{"formula": "gas-phase dissociative ionization e⁻ + ZrF4(NCMe) → ZrF3(NCMe) + F⁺ + 2 e⁻", "case": "NCMe: acetonitrile", "xc": "ωB97M-V//ωB97X-D3(BJ)", "remark": "not checked against measurements", "thermodynamic threshold energy at 0 K [eV]": 24.17}
{"formula": "gas-phase dissociative electron attachment e⁻ + SiH3(iPr) → SiH2(iPr) + H⁻", "xc": "CCSD(T)//ωB97X-D3(BJ)", "remark": "not checked against measurements", "thermodynamic threshold energy at 0 K [eV]": 3.21}
{"formula": "OF + H⁻ channel of DEA to gaseous HOF", "xc": "r2SCAN-D4//ωB97X-D3(BJ)", "remark": "not checked against measurements", "thermodynamic threshold energy at 0 K [eV]": 3.30}
{"formula": "gas-phase dissociative electron attachment e⁻ + InF3(NHMe2) → InF2(NHMe2) + F⁻", "xc": "PBE0-D3(BJ)//ωB97X-D3(BJ)", "remark": "not checked against measurements", "thermodynamic threshold energy at 0 K [eV]": 1.45}